DFT results

crystal	symmetry	case	theory	remark	result
YNiZn₄ intermetallic	P6̄m2, No. 187	lithium incorporated on the zinc sublattice (6-fold site), 1/24 substitution	r²SCAN	-	a-axis length 5.123 Å; length of lattice vector c 4.154 Å; avg. dopant–NN distance (6 neighbors) 2.552 Å; change in cell volume per atom -0.070 %
Ce₂Pd₂Cd intermetallic	P4/mbm, No. 127	(100)-oriented surface, 3.8 Å slab	GGA-PBEsol	-	N(E) within ~0.2 eV of EF 3.604 states/eV per atom; DOS spin polarization near EF 81.90 %; maximum atom-resolved spin moment 0.984 μ_B
MgSc₂Ni intermetallic	P4/mmm, No. 123	(110)-oriented surface, 9.0 Å slab	PET-OMat-S (machine-learned potential)	-	surface energy per unit area 1.0 J/m²
Ti4Co7Ge6	Im-3m	Nb substituting for Ti, 1 in 8	r²SCAN	-	N(E) within ~0.4 eV of EF 0.782 states/eV per atom
palladium telluride (PdTe)	R3m, No. 160	neutral palladium vacancy, 30 atoms per supercell	r²SCAN	-	N(E) within ~0.4 eV of EF 0.451 states/eV per atom
francium copper fluoride (FrCuF₃)	I4/mcm, No. 140	-	r²SCAN	-	R at 589 nm 2.821 %; index of refraction at 589 nm 1.048; optical extinction coefficient at a wavelength of 589 nm 0.345; index of refraction at 193 nm 1.707; optical extinction coefficient at a wavelength of 193 nm 0.070
strontium rhodium nickel antimonide (Sr₂Rh₄NiSb₃)	C222, No. 21	platinum incorporated on the rhodium sublattice (site 2 of 3), 1/12 substitution	r²SCAN+rVV10	doubtful: it includes the strain energy of another functional's geometry	ΔE_sub 0.2 eV
LuFeNO	P4/mmm, No. 123	(110)-oriented surface, 4.6 Å slab	GGA-PBEsol	-	magnetic moment 1.0 μB per atom
CoPSe	Pca2₁, No. 29	sulfur incorporated on the phosphorus sublattice, 1/8 substitution	DFT-LDA	doubtful: it includes the strain energy of another functional's geometry	ΔE_sub 0.3 eV
titanium carbide (Ti₈C₅)	R3̄m, No. 166	chlorine incorporated on the carbon sublattice (site 2 of 3), 1/10 substitution	HSE	-	N(E) within ~0.4 eV of EF 0.323 states/eV per atom
palladium nickel germanide (PdNiGe)	P31m, No. 157	-	MS1	-	N(E) within ~0.4 eV of EF 0.304 states/eV per atom
Ca2Mg3Zn	R-3m	Sn substituting for Zn, 1 in 4	PET-MAD-S 1.6 (machine-learned potential)	-	ΔE_sub -1.0 eV
Ag₃PtAlGa intermetallic	Pm, No. 6	-	SevenNet-l3i5 (machine-learned potential)	-	ΔHf -0.2 eV per atom
Y₂Ge₃N₄O₃	P4̄2₁m, No. 113	-	HSEsol	-	theoretical band-gap energy 3.7 eV
strontium tungsten oxide (SrWO₄)	C2/c, No. 15	platinum incorporated on the tungsten sublattice, 1/4 substitution	B1WC	-	theoretical occupied-unoccupied gap 1.538 eV; net magnetic moment of the simulation cell (spin only) 2 μ_B; maximum atom-resolved spin moment 0.628 μ_B
Ca₃MnCo₂Ru₃P₆	F222, No. 22	-	r²SCAN	-	N(E) within ~0.4 eV of EF 0.397 states/eV per atom
chromium platinum boride (Cr₂Pt₆B)	-	(111)-oriented film, film thickness ~14 Å, plane indexed on the ordered lattice, Mo replacing the outermost Cr atoms	HSE12	-	E_vac − EF 5.4 eV
calcium lanthanum iron oxide (CaLa₃Fe₄O₁₂)	Pm, No. 6	neutral oxygen vacancy (site 5 of 8), 40 atoms per supercell	HSE	-	N(E) within ~0.4 eV of EF 0.000 states/eV per atom; net magnetic moment of the simulation cell (spin only) 38 μ_B; maximum atom-resolved spin moment 4.169 μ_B
Ga₆PAs₅	Pmm2, No. 25	lead incorporated on the gallium sublattice (site 3 of 4), 1/12 substitution	AM05	-	theoretical occupied-unoccupied gap 0.000 eV
palladium nickel antimonide (PdNiSb₄)	P2₁/c, No. 14	-	rVV10	-	N(E) within ~0.4 eV of EF 0.458 states/eV per atom
Y3InO	P63/mmc	neutral In vacancy, 30-atom cell	r²SCAN	-	mean radial shift ⟨Δr⟩ of the defect's first neighbours (negative if inward) 0.036 Å; max. displacement of host atoms 0.057 Å
silver tantalum chloride (AgTaCl₆)	R3̄, No. 148	neutral native chlorine interstitial, 32 atoms per supercell	MS1	-	net magnetic moment of the simulation cell (spin only) 1 μ_B; maximum atom-resolved spin moment 0.168 μ_B
francium scandium silver chloride (Fr₂ScAgCl₆)	Fm3̄m, No. 225	(110)-oriented surface, 7.3 Å slab	HISS+SOC	-	EA 2.8 eV
titanium nickel silicide (TiNi₃Si₄)	Pm, No. 6	neutral titanium vacancy, 32-atom supercell, elemental reference states	AM05	doubtful: it includes the strain energy of another functional's geometry	formation enthalpy 2.5 eV